DFT results

When Sn-119 Moessbauer spectrometry of SnAgNaCl6 in P-31c is calculated with r²SCAN+rVV10, the Sn isomer shift relative to CaSnO3 or SnO2 is 0.78 mm/s, the ΔEQ(Sn) is -0.02 mm/s, the EFG Vzz (Sn) is 0.27 ×10²¹ V/m² and the (Vxx − Vyy)/Vzz at the Sn site is 0.00.

We ran r2SCAN on Sn-119 Moessbauer spectrometry of Sn2Ni3Mg in P6/mmm and found that its Sn isomer shift relative to CaSnO3 or SnO2 is 1.59 mm/s, its ΔEQ(Sn) is 1.81 mm/s, its EFG Vzz (Sn) is -21.9 ×10²¹ V/m² and its (Vxx − Vyy)/Vzz at the Sn site is 0.00.

When Sn-119 Moessbauer spectrometry of SnCr3Cu2S8 in R-3m is calculated with r2SCAN, the Sn isomer shift relative to CaSnO3 or SnO2 is 1.35 mm/s, the ΔEQ(Sn) is 0.06 mm/s, the EFG Vzz (Sn) is -0.76 ×10²¹ V/m² and the (Vxx − Vyy)/Vzz at the Sn site is 0.00.

When Sn-119 Moessbauer spectrometry of SnPt8La2 in Amm2 is calculated with r2SCAN, the Sn isomer shift relative to CaSnO3 or SnO2 is 1.52 mm/s, the ΔEQ(Sn) is 1.02 mm/s, the EFG Vzz (Sn) is -11.8 ×10²¹ V/m² and the (Vxx − Vyy)/Vzz at the Sn site is 0.54.